| compound | system | method | remark | result |
|---|---|---|---|---|
| reaction Co(CH$_{2}$CHCH$_{2}$)(CO)$_{3}$* + H* -> Co(CO)$_{3}$* + CH$_{3}$CHCH$_{2}$* on silicon-terminated CoSi$_{2}$(111) precovered with 8.1 H/nm² | cell cross-section 1.49 nm^2 | harmonic transition-state theory on RPBE//rev-vdW-DF2 | the layer has a lower arrangement that the search missed; the barrier may be far too high, as the path may not begin at the reactant's lowest pose; only an estimate, as no saddle converged; may be too fast, as any rise to the separated fragments isn't counted | log10 of the forward rate constant in s⁻¹ (200 °C, per site at unit coverages) -6.1; log10 of the forward rate constant in s⁻¹ (300 °C, per site at unit coverages) -2.7; log10 of the forward rate constant in s⁻¹ (400 °C, per site at unit coverages) -0.2 |
| elementary step AlH(CH₃)₂F* + RuF₄* → Ru(CH₃)F₄* + AlH(CH₃)F* on Al/Ru-terminated RuAl(110) | - | harmonic transition-state theory on rev-vdW-DF2 | this method missed its lab check on barriers; only an estimate, as no saddle converged | log10 of the forward rate constant in s⁻¹ (200 °C, per site at unit coverages) 1.5; log10 of the forward rate constant in s⁻¹ (300 °C, per site at unit coverages) 3.5; log10 of the forward rate constant in s⁻¹ (400 °C, per site at unit coverages) 4.9; log10 of the backward rate constant in s⁻¹ (300 °C, per site at unit coverages) -0.8 |
| the reaction Rh(MeCp)(chd)* → Rh(MeCp)* + chd* on Rh(211) precovered with 1.7 (MeCp) per nm² | 1.78 nm² cell, chd: 1,3-cyclohexadiene | harmonic transition-state theory on optB88-vdW//rev-vdW-DF2 | the same calculation in rev-vdW-DF2 missed its lab check on clean surfaces' barriers; an adsorbed state may be short-lived; the layer has a lower arrangement that the search missed; DFT didn't follow the whole path; may be too fast, as any rise to the separated fragments isn't counted | log10 of the forward rate constant in s⁻¹ (200 °C) -2.6; log10 of the forward rate constant in s⁻¹ (300 °C) 0.1; log10 of the forward rate constant in s⁻¹ (400 °C) 2.0 |
| surface step MoI$_{4}$* + H* → MoI$_{3}$* + HI* on the Mo/Si-terminated (110) surface of tetragonal MoSi$_{2}$ | - | harmonic transition-state theory on rev-vdW-DF2 | this method missed its lab check on barriers; no saddle, and the path may rise further | log10 of the forward rate constant in s⁻¹ (200 °C, per site at unit coverages) -2.6; log10 of the forward rate constant in s⁻¹ (300 °C, per site at unit coverages) 0.2; log10 of the forward rate constant in s⁻¹ (400 °C, per site at unit coverages) 2.1; log10 of the backward rate constant in s⁻¹ (300 °C, per site at unit coverages) 12.8 |
| reaction Cu(P(CH3)3)(Cp)* → Cu(Cp)* + P(CH3)3* on Al-terminated θ-CuAl2(001) precovered with 6.0 C2H5 per nm² | cell cross-section 1.83 nm^2 | harmonic transition-state theory on RPBE//rev-vdW-DF2 | the surface itself rearranges; it may split as it lands; the layer rearranges into a higher form than its reference, and a lower one may exist; the search may have missed a lower arrangement of the layer; getting through the layer probably has a higher barrier; may be too fast, as any rise to the separated fragments isn't counted; the reactant is unbound in this method, so this means little | log10 of the forward rate constant in s⁻¹ (200 °C) -23.7; log10 of the forward rate constant in s⁻¹ (300 °C) -17.6; log10 of the forward rate constant in s⁻¹ (400 °C) -13.3 |
| dissociation of adsorbed N$_{2}$H$_{4}$ into adsorbed NH$_{2}$NH and H on N(CH$_{3}$)$_{2}$-precovered Mo(110) (4.5 N(CH$_{3}$)$_{2}$ per nm²) | cell cross-section 1.12 nm^2 | harmonic transition-state theory on optB88-vdW//rev-vdW-DF2 | the same calculation in rev-vdW-DF2 missed its lab check on clean surfaces' barriers; the layer rearranges into a higher form than its reference, and a lower one may exist | log10 of the forward rate constant in s⁻¹ (200 °C) 7.9; log10 of the forward rate constant in s⁻¹ (300 °C) 8.7; log10 of the forward rate constant in s⁻¹ (400 °C) 9.2; log10 of the backward rate constant in s⁻¹ (300 °C, per site at unit coverages) -2.0 |
| reaction chd* → cyclo[CH2CHCHCHCHCH]* + H* on Ir(111) precovered with 2.5 Me-amd per nm² | 1.61 nm² cell, Me-amd: N,N'-dimethylacetamidinate, chd: 1,3-cyclohexadiene | harmonic transition-state theory on rev-vdW-DF2 | this method missed its lab check on clean surfaces' barriers; may be too fast, as any rise to the separated fragments isn't counted | log10 of the forward rate constant in s⁻¹ (200 °C) 6.3; log10 of the forward rate constant in s⁻¹ (300 °C) 7.5; log10 of the forward rate constant in s⁻¹ (400 °C) 8.3 |
| reaction Ni(tmeda)Cl2* → Ni(CH3N(CH2)CH2CH2N(CH3)CH3)Cl2* + H* on Al/Ni-terminated NiAl(110) precovered with 21.9 Ni per nm² | 1.64 nm² cell, tmeda: tetramethylethylenediamine | harmonic transition-state theory on optB88-vdW//rev-vdW-DF2 | the same calculation in rev-vdW-DF2 missed its lab check on clean surfaces' barriers; the program warned about an electronic state; an adsorbed state may be short-lived; may be too fast, as any rise to the separated fragments isn't counted | log10 of the forward rate constant in s⁻¹ (200 °C) 5.5; log10 of the forward rate constant in s⁻¹ (300 °C) 6.7; log10 of the forward rate constant in s⁻¹ (400 °C) 7.6 |